When a neutral manganese-on-cobalt antisite defect in MnFe4Co [P3m1, no. 156] (54-atom supercell) is calculated with DFT (PBEsol), the density of electronic states g(E) within roughly 0.4 eV on either side of the Fermi level is 1.309 states/eV per atom.
We ran DFT (r2SCAN) on neutral interstitial carbon in hafnium indium carbide MAX phase (32-atom supercell) and found that its density of electronic states g(E) within roughly 0.4 eV on either side of the Fermi level is 0.345 states/eV per atom.
We ran DFT (r2SCAN) on a cadmium dopant on a magnesium site in MgLaPt [P4/nmm, no. 129] (1-in-8 replacement) and found that its density of electronic states g(E) within roughly 0.4 eV on either side of the Fermi level is 0.625 states/eV per atom.
We ran vdW-DF2 on a neutral zinc-on-gold antisite defect (14-fold site) in ordered Mg1.5Zn0.5ScAu [P-4m2, no. 115] (32-atom supercell) and found that its density of electronic states g(E) within roughly 0.4 eV on either side of the Fermi level is 0.498 states/eV per atom.
We ran hybrid DFT (HSE06) on CoInSn [P4/mbm, no. 127] and found that its density of electronic states g(E) within roughly 0.4 eV on either side of the Fermi level is 0.409 states/eV per atom.
We ran r2SCAN+rVV10 on Si substituting for Sn in Co4Ga3Sn [R-3m] (1 in 4) and found that its density of electronic states g(E) within roughly 0.4 eV on either side of the Fermi level is 0.352 states/eV per atom, its spin polarization P close to the Fermi level is 19.84 % and its highest spin magnetic moment among all atomic sites is 0.918 μ_B.
We ran DFT (r2SCAN) on a tellurium dopant on a sulfur site (site 2 of 2) in TaS2 (tantalum disulfide) [R-3m, no. 166] (1-in-16 replacement) and found that its density of electronic states g(E) within roughly 0.4 eV on either side of the Fermi level is 0.446 states/eV per atom.
When ScPd7As2 [I4/mmm] is calculated with DFT (r2SCAN), the density of electronic states g(E) within roughly 0.4 eV on either side of the Fermi level is 0.379 states/eV per atom.
When MoNi9Al2 [P4/mmm] is calculated with DFT (r2SCAN) (remark: doubtful: the average over energy may be far from the value at the Fermi level itself, and can even change the other way), the density of electronic states g(E) within roughly 0.4 eV on either side of the Fermi level is 0.649 states/eV per atom.
We ran DFT (PBEsol) on a neutral rhodium-on-ruthenium antisite defect in RuRh2Pt [I-4m2, no. 119] (32-atom supercell) and found that its density of electronic states g(E) within roughly 0.4 eV on either side of the Fermi level is 1.242 states/eV per atom.
We ran MS1 on Zr substituting for In in CsCl-type RhIn [Pm-3m] (6.25% Zr) and found that its density of electronic states g(E) within roughly 0.4 eV on either side of the Fermi level is 0.513 states/eV per atom.
We ran r2SCAN+D3(BJ) on BaMoO3 [R-3m, no. 166] and found that its density of electronic states g(E) within roughly 0.4 eV on either side of the Fermi level is 0.383 states/eV per atom, its spin polarization P close to the Fermi level is 31.42 % and its highest spin magnetic moment among all atomic sites is 0.993 μ_B.
When an arsenic dopant on a silicon site in Ba2Ga3Si [Fmmm, no. 69] (1-in-4 replacement) is calculated with hybrid DFT (HSE06), the density of electronic states g(E) within roughly 0.4 eV on either side of the Fermi level is 0.306 states/eV per atom.
We ran r2SCAN+rVV10 on Ba4SrIn6 [P-6m2] and found that its density of electronic states g(E) within roughly 0.4 eV on either side of the Fermi level is 0.645 states/eV per atom.
We ran hybrid DFT (HSE06) on a neutral magnesium-on-strontium antisite defect in Sr3MgP [Pm-3m, no. 221] (40-atom supercell) and found that its density of electronic states g(E) within roughly 0.4 eV on either side of the Fermi level is 0.684 states/eV per atom.
We ran optB88-vdW on a neutral Ti-on-Si antisite (site 1 of 2) in Ti2Nb8Ge3Si3 [P1] (32-atom cell) and found that its density of electronic states g(E) within roughly 0.4 eV on either side of the Fermi level is 0.703 states/eV per atom.
When Pb substituting for Mo (next to 8 Mo and 4 Ru) in Mo5Ru8Co [Cm] (1 in 15) is calculated with DFT (PBEsol), the density of electronic states g(E) within roughly 0.4 eV on either side of the Fermi level is 0.969 states/eV per atom.
We ran DFT (PBEsol) on a molybdenum dopant on a manganese site in Y2MnPt3Si4 [P-4m2, no. 115] (1-in-4 replacement) and found that its density of electronic states g(E) within roughly 0.4 eV on either side of the Fermi level is 0.497 states/eV per atom, its spin polarization P close to the Fermi level is -14.21 %, its cell spin magnetic moment is 2.663 μ_B and its highest spin magnetic moment among all atomic sites is 2.329 μ_B.
We ran hybrid DFT (HSE06) on a neutral H interstitial in CaNi4Sb2 [P42/mnm] (28-atom cell) and found that its density of electronic states g(E) within roughly 0.4 eV on either side of the Fermi level is 0.509 states/eV per atom.
When In substituting for Pt in TiPtSe3Te [P3m1] (1 in 4) is calculated with r2SCAN-L, the density of electronic states g(E) within roughly 0.4 eV on either side of the Fermi level is 0.489 states/eV per atom.
We ran DFT (LDA) on a neutral gold-on-tin antisite defect (site 3 of 4) in Au7CuSn8 [P-3m1, no. 164] (48-atom supercell) and found that its density of electronic states g(E) within roughly 0.4 eV on either side of the Fermi level is 0.346 states/eV per atom.
When Zr4Nb2Fe3Zn3 [C2/m, no. 12] is calculated with vdW-DF-C09, the density of electronic states g(E) within roughly 0.4 eV on either side of the Fermi level is 0.772 states/eV per atom, the spin polarization P close to the Fermi level is 21.52 % and the highest spin magnetic moment among all atomic sites is 1.242 μ_B.
When a phosphorus dopant on a sulfur site (site 4 of 4) in TaW3S8 [Imm2, no. 44] (1-in-16 replacement) is calculated with rVV10, the density of electronic states g(E) within roughly 0.4 eV on either side of the Fermi level is 0.293 states/eV per atom.
When a neutral tellurium-on-indium antisite defect in InBi2Te4 [R-3m, no. 166] (28-atom supercell) is calculated with rVV10, the density of electronic states g(E) within roughly 0.4 eV on either side of the Fermi level is 0.393 states/eV per atom.
We ran optB88-vdW on Zr2Ni2GeSb [Fdd2, no. 43] and found that its density of electronic states g(E) within roughly 0.4 eV on either side of the Fermi level is 0.413 states/eV per atom.
When a tungsten dopant on a niobium site in Ta6Nb2CN3 [P2/m, no. 10] (1-in-4 replacement) is calculated with MS-PBEl, the density of electronic states g(E) within roughly 0.4 eV on either side of the Fermi level is 0.396 states/eV per atom.
We ran LDA (VWN) on tistarite (titanium(III) oxide) and found that its density of electronic states g(E) within roughly 0.4 eV on either side of the Fermi level is 0.599 states/eV per atom.
When ScPt2 [Fddd] is calculated with hybrid DFT (HSE06), the density of electronic states g(E) within roughly 0.4 eV on either side of the Fermi level is 0.276 states/eV per atom.
When a neutral gallium vacancy defect in MgLaNi2Ga2 [P-3m1, no. 164] (24-atom supercell) is calculated with optPBE-vdW, the density of electronic states g(E) within roughly 0.4 eV on either side of the Fermi level is 0.659 states/eV per atom.
When a selenium dopant on a ruthenium site (site 1 of 2) in 9R-barium ruthenate (1-in-6 replacement) is calculated with DFT (r2SCAN), the density of electronic states g(E) within roughly 0.4 eV on either side of the Fermi level is 0.554 states/eV per atom.
When a neutral germanium vacancy defect in SrNiSn2Ge [I4mm, no. 107] (25-atom supercell) is calculated with AM05, the density of electronic states g(E) within roughly 0.4 eV on either side of the Fermi level is 0.391 states/eV per atom.
When SrIrSi [P4/nmm] is calculated with MS2, the density of electronic states g(E) within roughly 0.4 eV on either side of the Fermi level is 0.479 states/eV per atom.